the reaction HCOOH* → HCO* + OH* on Mo(110) precovered with 10.7 O per nm², 1.12 nm² cell
functional: rev-vdW-DF2
remark: this method missed its lab check on clean surfaces' barriers; the layer has a lower arrangement that the search missed; the barrier may be far too high, as the path may not begin at the reactant's lowest pose; counts from the reactant's rearranged layer; the top may be too high, as its layer is in a higher form than the reactant's; any barrier to entering the layer is left out
ETS relative to the gas-phase reactant: -0.66 eV